1. Sc3Zn2Ga intermetallic [P4/mmm, No. 123], neutral H interstitial, 24-atom supercell, referenced to the pure elements: r²SCAN defect formation energy -0.21 eV
2. lanthanum copper nitride La3CuN3 [P4/mmm, No. 123], neutral La vacancy (6-fold site), 28-atom supercell, referenced to the pure elements: GGA-PBEsol defect formation energy 5.34 eV
3. Pb7S2Se2Te3 [C2/m, No. 12], neutral Se on the S site, 42-atom supercell, referenced to the pure elements: HSE defect formation energy -0.12 eV
4. Sc2IrCu intermetallic [P4/mmm, No. 123], neutral Sc vacancy, 32-atom supercell, referenced to the pure elements: HSE (remark: doubtful: it includes the strain energy of another functional's geometry) defect formation energy 3.40 eV
5. SrPtAl6 [P4/mmm], neutral Pt-on-Al antisite (5-fold site), 32-atom cell, from the pure elements: vdW-DF-C09 (remark: doubtful: it includes the strain energy of another functional's geometry) defect formation energy -2.05 eV
6. Cs2HfBrI5 [I4mm, No. 107], neutral Hf interstitial, 36-atom supercell, referenced to the pure elements: GGA-PBEsol defect formation energy 3.41 eV
7. Zr4C3Si [P63/mmc], neutral C interstitial, 64-atom cell, from the pure elements: GGA-PBEsol (remark: doubtful) defect formation energy 0.87 eV
8. Zr2IrCo3 intermetallic [R-3m, No. 166], neutral Co vacancy, 24-atom supercell, referenced to the pure elements: MACE-MPA-0 (machine-learned potential) defect formation energy 1.98 eV
9. Ti3TaRu2 [P4/mmm], neutral Ta-on-Ru antisite, 24-atom cell, from the pure elements: r2SCAN+SOC defect formation energy 2.58 eV
10. In2Se [P63/mmc], neutral In vacancy, 24-atom cell, In-rich: PET-OMAD-S (machine-learned potential) defect formation energy 0.05 eV
11. Ti3TaC2N2 [R-3m, No. 166], neutral Ta vacancy, 32-atom supercell, referenced to the pure elements: r²SCAN defect formation energy 5.43 eV
12. WMo2Al [Fm-3m], neutral Mo-on-Al antisite, 32-atom cell, from the pure elements: LDA (remark: doubtful: it includes the strain energy of another functional's geometry) defect formation energy -0.38 eV
13. Mg3S2Se [Cc, No. 9], neutral Mg vacancy (site 3 of 3), 48-atom supercell, referenced to the pure elements: r²SCAN defect formation energy 6.13 eV
14. CaMgAu2 intermetallic [P4/mmm, No. 123], neutral Mg on the Ca site, 32-atom supercell, referenced to the pure elements: GGA-PBEsol defect formation energy 0.49 eV
15. copper iron iodide CuFeI4 [C2, No. 5], neutral I vacancy (site 2 of 2), 36-atom supercell, referenced to the pure elements: BEEF-vdW (remark: doubtful: it includes the strain energy of another functional's geometry) defect formation energy 1.46 eV
16. CdZn3S3Se [Amm2, No. 38], neutral S vacancy (next to 1 Cd and 3 Zn), 32-atom supercell, referenced to the pure elements: GGA-PBEsol defect formation energy 2.69 eV